Simulation summary

crystal, case, functional, remark, result
clean (100)-oriented TiN surface, "reaction Ru(EtCp)(NC4H4) → Ru(NC4H4)* + EtCp* (Ru(EtCp)(NC4H4) = (ethylcyclopentadienyl)(pyrrolyl)ruthenium), 1.16 nm² supercell", RPBE//r²SCAN+rVV10, not checked against measurements, reaction energy (from the separated reactants to the adsorbed products) 1.06 eV
"amorphous Si₃N₄ film surface with NH₂ and NH site densities of 4.3 and 4.3 nm⁻², respectively", "bis(cyclopentadienyl)dihydridomolybdenum adsorbed on a full inhibitor layer of acetic acid (bound by AcOH + NH2* → C2H3O2* + NH3; 4.3 per nm²), less one molecule per cell,, 1.16 nm² supercell, gas pressure 10 Pa", transition-state theory on rev-vdW-DF2//r²SCAN+rVV10, not checked against measurements; one patch of a glass that a learned potential made; the slab has a lower form; with estimated vibrations, "log10 of the equilibrium fractional coverage by the intact molecule, ignoring reactions (250 °C) -6.6"
bare W(110), "reaction [C8H18O3P]H* + MoCl5 → [C8H18O3P]MoCl4* + HCl at a full inhibitor layer of octylphosphonic acid (bound by OctPO3H2 → PC8H18O3* + ½ H2; 5.4 per nm²), 1.48 nm² cell, gas at 10 Pa", transition-state theory on rev-vdW-DF2//r²SCAN+rVV10, "not checked against measurements; each molecule is taken to wait as the bound ion; from a constrained structure, not a true saddle; the adsorbed precursor is ionized, so this holds only at about one per cell; with estimated vibrations", log10 of the rate constant of the reaction from the adsorbed state in s⁻¹ (400 °C) -15.9
clean Ru(0001) surface, "reaction Ru(tmm)(CO)3 → Ru(tmm)(CO)2* + CO* (Ru(tmm)(CO)3 = tricarbonyl(trimethylenemethane)ruthenium) at a full inhibitor layer of octylphosphonic acid (bound by OctPO3H2 → PC8H18O3* + ½ H2; 5.7 per nm²), less one molecule per cell,, 1.57 nm² supercell, gas pressure 10 Pa", transition-state theory on rev-vdW-DF2//r²SCAN+rVV10, "not checked against measurements; from a constrained structure, not a true saddle; the final products' energy is unknown; the inhibitors move aside, over an unknown barrier; the reference layer relaxed to a lower form; with estimated vibrations", "log10 of the net rate per site in s⁻¹, ignoring competing reactions (150 °C) -57.5; log10 of the net rate per site in s⁻¹, ignoring competing reactions (250 °C) -46.7; log10 of the net rate per site in s⁻¹, ignoring competing reactions (350 °C) -39.4"
amorphous HfO₂ with 6.7 OH/nm², "tetrakis(dimethylamido)hafnium adsorbed on a full inhibitor layer of butyltrihydroxysilane (bound by Si(nBu)(OH)3 + OH* → SiC4H11O3* + H2O; 4.2 per nm²), less one molecule per cell,, 1.19 nm² supercell", r²SCAN+rVV10, one patch of a glass that a learned potential made; the reference layer relaxed to a lower form, shortest distance from the molecule's N to an inhibitor's H 1.84 Å; height of the precursor's Hf above the undisturbed layer's top heavy atom 1.4 Å; net Bader charge of the adsorbed molecule 0.06 e
"bare cubic TaN(100), distorted", "reaction Mo(cht)(CO)3 → MoC10H8O3* (in which its C bonds to the surface's N; Mo(cht)(CO)3 = tricarbonyl(cycloheptatriene)molybdenum), 1.54 nm² cell", r²SCAN+rVV10, not checked against measurements; a structure isn't fully relaxed; the ideal slab's distortion is peculiar to this cell, "reaction energy (from the separated reactants to the adsorbed products, with the surface annealed) -3.64 eV"
disordered RuO₂ on Ru(0001) with an OH density of 3.8 nm⁻² (ruthenium native-oxide model), "reaction HfCp(OMe)3 → Hf(C5H5)(OMe)2* + OMe* (HfCp(OMe)3 = (cyclopentadienyl)trimethoxohafnium), 1.57 nm² supercell", optB88-vdW//r²SCAN+rVV10, not checked against measurements; its electronic state is in doubt; one patch of a glass that a learned potential made, "reaction energy (from the separated reactants to the adsorbed products, with the surface annealed) -1.29 eV"
4H-SiC(0001):H (one Si–H bond per topmost Si), "reaction Si-H* + Ru(PhEt)(Et-chd) → Si-Ru(PhEt)(Et-chd·H)* (Ru(PhEt)(Et-chd) = (1-ethyl-1,4-cyclohexadiene)(ethylbenzene)ruthenium), 0.98 nm² supercell, gas pressure 10 Pa", transition-state theory on rev-vdW-DF2//r²SCAN+rVV10, this method missed its lab check on sticking probabilities; a lower path may exist; crowded by its periodic images; its electronic state is in doubt; on the hexagonally stacked one of this polytype's two terraces; the path was followed in a higher electronic state; the saddle may be that of another motion; with estimated vibrations, log10 of the rate constant of the reaction from the adsorbed state in s⁻¹ (250 °C) -15.6
(110)-oriented Mo with a (2×1) superstructure of O in threefold hollows (one O per two surface Mo atoms), "reaction MoO2Cl2 → MoO2Cl* + Cl* at a full inhibitor layer of aniline (bound by aniline → C6H6N* + ½ H2; 3.9 per nm²), 1.82 nm² supercell, gas pressure 10 Pa", transition-state theory on rev-vdW-DF2//r²SCAN+rVV10, "not checked against measurements; from a constrained structure, not a true saddle; the inhibitors move aside, over an unknown barrier; the top may be a constrained point on the way into the layer; with estimated vibrations", log10 of the rate constant of the reaction from the adsorbed state in s⁻¹ (400 °C) 5.7
clean Cu(111) surface, "hydridodimethylaluminium adsorbed on a full inhibitor layer of aniline (bound by aniline → C6H6N* + ½ H2; 5.4 per nm²), less one molecule per cell,, 1.48 nm² supercell, gas pressure 10 Pa", transition-state theory on rev-vdW-DF2//r²SCAN+rVV10, not checked against measurements; with estimated vibrations, "log10 of the equilibrium fractional coverage by the intact molecule, ignoring reactions (250 °C) -7.6"
amorphous MoO₃ with 4.1 × 10¹⁴ OH/cm² (model of Mo native oxide), "reaction [C4H10O3P]* + Ru(tmm)(CO)3 → [C4H10O3P]Ru(tmm)(CO)2* + CO (Ru(tmm)(CO)3 = tricarbonyl(trimethylenemethane)ruthenium) at a full inhibitor layer of butylphosphonic acid (bound by BuPO3H2 + OH* → PC4H10O3* + H2O; 3.4 per nm²), 1.46 nm² supercell, gas pressure 10 Pa", transition-state theory on optB88-vdW//r²SCAN+rVV10, not checked against measurements; an unconfirmed saddle; one patch of a glass that a learned potential made; with estimated vibrations, "log10 of the net rate per site in s⁻¹, ignoring competing reactions (150 °C) -13.0; log10 of the net rate per site in s⁻¹, ignoring competing reactions (250 °C) -10.4; log10 of the net rate per site in s⁻¹, ignoring competing reactions (350 °C) -8.7"
amorphous SiO₂ with 4.1 OH/nm², "reaction O-[C3H9Si]* + LaCp3 → O-La(C5H5)2* + [C3H9Si]C5H5 (LaCp3 = tris(cyclopentadienyl)lanthanum) at a full inhibitor layer of (dimethylamino)trimethylsilane (bound by SiMe3(NMe2) + H* → SiC3H9* + C2H7N; 2.8 per nm²), 1.45 nm² supercell, gas pressure 10 Pa", transition-state theory on HSE06-D3(BJ)//r²SCAN+rVV10, "not checked against measurements; a higher saddle may lie on the way; from a constrained structure, not a true saddle; one patch of a glass that a learned potential made; the slab has a lower form; the true top may be higher; with estimated vibrations", log10 of the rate constant of the reaction from the adsorbed state in s⁻¹ (250 °C) -12.8; log10 of the reverse rate constant in s⁻¹ (250 °C) 3.4; log10 of the reaction probability per collision (250 °C) -22.4
"amorphous WO₃ with an OH density of 4.1 nm⁻², as a model of native W oxide", "reaction [C4H9O3P]H* + MoO2Cl2 → [C4H9O3P]MoO2Cl* + HCl at a full inhibitor layer of butylphosphonic acid (bound by BuPO3H2 + OH* → PC4H10O3* + H2O; 1.4 per nm²), 1.46 nm² supercell, gas pressure 10 Pa", transition-state theory on rev-vdW-DF2//r²SCAN+rVV10, not checked against measurements; one patch of a glass that a learned potential made; with estimated vibrations, log10 of the rate constant of the reaction from the adsorbed state in s⁻¹ (400 °C) 9.8
"Si0.5Ge0.5(100), with OH on each dimer's Si and H on its Ge, on alternate sides of the row", "reaction Ge-H* + MoOCl4 → Ge-(MoOCl4·H)*, 1.22 nm² cell, gas at 10 Pa", transition-state theory on optB88-vdW//r²SCAN+rVV10, r2SCAN+rVV10 missed its lab check on sticking probabilities; an electron probably moves on adsorption; one random arrangement of the alloy; with estimated vibrations, log10 of the rate constant of the reaction from the adsorbed state in s⁻¹ (250 °C) 0.6
"Si(100)-(2×1), with one H on each dimer atom, carrying the product of Si-H* + MoO2Cl2 → Si-MoO2Cl* + HCl (with one of its O inserted into a bond of the surface)", "reaction MoOCl(μ-O)* + H2 → MoHCl(OH)(μ-O)*, 1.18 nm² supercell, gas pressure 10 Pa", transition-state theory on HSE06-D3(BJ)//r²SCAN+rVV10, not checked against measurements; a barrierless path may exist; a spin crossing wasn't calculated; its electronic state is in doubt; the path was followed in a higher electronic state; the precursor's own reaction is doubtful, Arrhenius activation energy of the reaction from the adsorbed state (250 °C) 1.05 eV; log10 of the rate constant of the reaction from the adsorbed state in s⁻¹ (250 °C) 3.0
amorphous Al₂O₃ with 7.2 OH/nm², "reaction O-H* + Hf(OiPr)4 → O-Hf(OiPr)3* + iPrOH (Hf(OiPr)4 = tetraisopropoxohafnium), 2.22 nm² supercell", r²SCAN+rVV10, this method missed its lab check on barriers; a lower path may exist; includes a surface proton's move; one patch of a glass that a learned potential made; the slab has a lower form, activation barrier (from the adsorbed state) 0.44 eV